DFT results

amorphous InGaZnO4 of low density (4.75 g/cm³), O atom (bonded to 2 In, 1 Ga and 1 Zn at 2.03 to 2.21 Å), defect-free, quenched sample 1
functional: LAK on r²SCAN geometries
remark: such values missed their lab check; a learned potential made the glass
¹⁷O quadrupole coupling C_Q (eQV_zz/h): -1.33 MHz